| compound | space group | system | functional | computed band-gap energy [eV] |
|---|---|---|---|---|
| orthorhombic ordered BeZnS₀.₅Te₁.₅ | Pmm2 | - | B1WC | 2.4 |
| orthorhombic Ti-Mn-Ir-Pt compound TiMnIrPt | Pmmm | constrained to the TiMnCoPt lattice | HSE06 | 0.0 |